DFT results

With DFT-HSE06, we obtain for AsCdNTh (R-3m, #166) (+0.75% uniaxial strain along [11-20]) a unit cell dimension c of 32.88 Å, a crystal density of 8.614 g/cm3, a mean nearest-neighbour distance of 2.444 Å, a d_min(Th–first shell) of 2.274 Å, a first-shell Th bond distance (max.) of 2.484 Å and a mean lateral strain ε_lat of -0.217 %. Calculations on AlAs3NSb3 (Cm, #8) with DFT-PBEsol (remark: without LO-TO splitting) yield a highest Γ-point phonon frequency of 661 cm⁻¹. With PET-MAD-S 1.6 (machine-learned potential), we obtain for As4BIn4Sb (R3m, #160) a bulk modulus of 59 GPa. With BEEF-vdW, we obtain for Lu2Ru3Pt (R-3m) a cell volume per atom of 17.8 Å^3/atom.